Simulation summary

Calculations on Ag₂Cu₅ (I4/mmm, No. 139) with DFT (r2SCAN) yield an enthalpy of formation of 0.1 eV per atom. With hybrid DFT (HSE06), we obtain for SnHfNi₂O₆ (R3, No. 146) a calculated direct band gap of 4.61 eV and a calculated energy gap including spin-orbit interaction of 4.54 eV. Calculations on AgGa6Al (P-1) with DFT (r2SCAN) yield a bandwidth of hyperbolic dispersion of 0.00 eV and an interband ε2 averaged over 800–2500 nm of 83. With DFT (r2SCAN), we obtain for Sc₂OSe₂ (Ibam, No. 72) an electron density-of-states effective mass of 0.61 m₀, an electron effective density of states (Nc) at 300 K of 1.2e+19 cm⁻³, a CB1–CB2 separation of 1.31 eV, a hole eff. mass of 0.33 m₀, a DOS effective mass m*_DOS (holes) of 0.35 m₀ and an effective density of states at the valence band edge at 300 K of 5.3e+18 cm⁻³. Calculations on Cu6Zn8Si (R-3) with DFT (r2SCAN) yield an interband contribution to ε2 at 3 eV of 13 and an interband contribution to ε2 at 5 eV of 5.7. With r2SCAN+rVV10, we obtain for Cd₂CP₂O₆Cl₂·5H₂O (P1̄, No. 2) a DOS effective mass m*_DOS (holes) of 10 m₀, an effective density of states at the valence band edge at 300 K of 8.1e+20 cm⁻³ and a VB1–VB2 splitting of 0.00 eV. Calculations on Ru₂MgSrGe₂ (P4mm, No. 99) with DFT (r2SCAN) yield an interband contribution to ε2 at 0.5 eV of 8.3, an interband contribution to ε2 at 0.75 eV of 17, an interband contribution to ε2 at 1 eV of 23, an interband contribution to ε2 at 1.25 eV of 30, an interband contribution to ε2 at 1.5 eV of 16 and an interband contribution to ε2 at 2 eV of 13. Calculations on YFe₂CmO₆ (Pmc2₁, No. 26) with hybrid DFT (HSE06) yield a calculated Eg of 3.6 eV. Calculations on InCo₂La₆ (Immm, No. 71) with DFT (r2SCAN) yield an average Bader charge of La of 0.75 e, an average Bader charge of Co of -1.48 e and an average Bader charge of In of -1.54 e. Calculations on K₂CoO₆H₆ (R3̄, No. 148) with hybrid DFT (HSE06) yield a calculated direct band gap of 3.52 eV. Calculations on AuRu₄Sc₅ (P4/mmm, No. 123) with DFT (r2SCAN) yield a bulk modulus B0 of 143 GPa. Calculations on Pt₂RuSc₃ (P4/mmm, No. 123) with DFT (r2SCAN) (remark: metallic, and in good metals electrons carry most of the heat) yield an electronic thermal conductivity from the Wiedemann–Franz law at 300 K of 93 W/mK, a K/G of 2.39, a longitudinal sound velocity of 4.88 km/s, a shear-wave speed cs of 2.53 km/s, a Debye velocity of 2.83 km/s, a TD of 327 K and a minimum phonon thermal conductivity of 0.83 W/mK. With DFT (r2SCAN), we obtain for U3Pd20Si6 (Fm-3m) a U 6d PDOS at EF (states/eV/U atom) of 0.36, a U 5f PDOS at EF (states/eV/U atom) of 1.39, a Pd 4d PDOS at EF (states/eV/Pd atom) of 0.13 and a Si 3p PDOS at EF (states/eV/Si atom) of 0.23. With DFT (r2SCAN), we obtain for CaRhIn (Pnma) an enthalpy of formation of -0.6 eV per atom. With DFT (r2SCAN), we obtain for Y₃La₅O₁₂ (I2₁2₁2₁, No. 24) an electron effective mass along the b axis of 0.67 m₀, an effective mass of electrons along the crystallographic a axis of 0.68 m₀ and a conduction-band effective mass along c of 0.71 m₀. With DFT (r2SCAN), we obtain for RuLiKF₆ (P312, No. 149) a first-neighbor distance r(Ru–F) of 1.93 Å, a first-neighbor distance r(Li–F) of 2.03 Å and a first-neighbor distance r(K–F) of 2.64 Å. With r2SCAN+rVV10, we obtain for C₁₆H₈N₆ (P2₁/c, No. 14) a distance to the convex hull of 347 meV atom⁻¹, a cohesive energy of 5.49 eV per atom and a theoretical density of 1.48 g/cc. With r2SCAN+rVV10 shifted to the HSE06 gap, we obtain for C₁₁H₁₃N₃O₈ (P1̄, No. 2) a direct absorption onset at α = 1 μm⁻¹ of 4.42 eV, a calculated absorption onset relative to the band gap of 0.27 eV, a direct absorption onset at α = 10 μm⁻¹ of 5.24 eV, an optical absorption coefficient for vertical transitions at a wavelength of 589 nm of 0.00 per μm and a maximum theoretical PV efficiency for a 0.5-micrometer-thick absorber (direct absorption only) of 0.0 %. Calculations on CaHf5N6 (C2/m) with DFT (r2SCAN) yield a resistivity × MFP, worst axis of 14.7 ×10⁻¹⁶ Ω m². Calculations on TcK₃Rb₂O₆ (C2/m, No. 12) with DFT (r2SCAN) yield a distance to the convex hull of 0.0 meV atom⁻¹, a cohesive energy of 3.93 eV per atom and a theoretical density of 3.88 g/cc. With DFT (r2SCAN), we obtain for Ag₆LaSr₂ (P6/mmm, No. 191) a ħω_p (intraband, unscreened) of 3.83 eV, a minimum Drude plasma frequency over polarization directions of 3.23 eV, a lowest plasmon energy of 8.56 eV, a −ε′/ε″ (633 nm) of 0.73, an absorptance averaged over the solar spectrum in the opaque limit of 35 % and a T_vis of a 10 nm film of 39 %. Calculations on Mg2Pd4Pt2B (I4/mmm) with DFT (r2SCAN) yield a DOS(EF) of 0.36 per eV per atom. With r2SCAN+rVV10, we obtain for BiTlMg (Pnma, No. 62) an enthalpy of formation of -0.2 eV per atom. With DFT (r2SCAN), we obtain for Mg2CoPt9 (P4/mmm) a plasma energy of 4.54 eV, an rms band velocity at the Fermi level of 3.86 ×10⁵ m/s, a product of resistivity and mean free path of 9.99 ×10⁻¹⁶ Ω m², a minimum unscreened plasma frequency of 3.81 eV, an ωp,max of 4.86 eV and a figure of merit ρλ along the optimal transport axis of 8.73 ×10⁻¹⁶ Ω m². Calculations on PuInNa₂Br₆ (R3, No. 146) with r2SCAN+rVV10 yield a magnetic moment of 0.5 μB/atom. Calculations on HfCu₂SeS₂ (C2/m, No. 12) with DFT (r2SCAN) yield an atomic volume of 19 Å3/atom. With DFT (r2SCAN), we obtain for Au₄Nb (I4/mmm, No. 139) a Nb 4d PDOS at EF (states/eV/Nb atom) of 1.20 and an Au 5d PDOS at EF (states/eV/Au atom) of 0.12. With r2SCAN+rVV10, we obtain for VCuTl₂S₄ (Fddd, No. 70) a principal component of the electric field gradient at the vanadium site of 0.61 ×10²¹ V/m², an asymmetry parameter η of the V EFG tensor of 0.74, a V quadrupolar coupling magnitude of 0.768 MHz, a frequency of the uppermost V NQR line of 0.155 MHz, a principal component of the electric field gradient at the sulfur site of 3.92 ×10²¹ V/m² and an asymmetry parameter η of the S EFG tensor of 0.05. With DFT (r2SCAN), we obtain for W₈Ta (I4/mmm, No. 139) an atomic volume of 16 Å3/atom. With r2SCAN+rVV10, we obtain for HgCe₃K₃Se₈ (C2/m, No. 12) an average Bader charge of K of 0.81 e, an average Bader charge of Ce of 1.86 e, an average Bader charge of Hg of 0.44 e and an average Bader charge of Se of -1.06 e. Calculations on Y2H4S (R-3m) with DFT (r2SCAN) yield a r²SCAN bandgap excluding SOC of 1.50 eV. Calculations on ZrCrS₂Br₂ (Pmm2, No. 25) with hybrid DFT (HSE06) yield a calculated Eg of 0.0 eV.